First-principles data

compound & symmetry & system & functional & density of states at the Fermi level [states/eV per atom] & spin polarisation near the Fermi level [%] & largest spin moment on one atom [μB] \\
\hline
CuO$_{6}$Sn$_{2}$Zn & No. 146 & at 4 GPa & PBEsol & 0.460 & -100 & 0.607 \\
Co$_{2}$MnNi$_{3}$ & No. 12 & - & PBEsol & 1.036 & -48.11 & 2.932 \\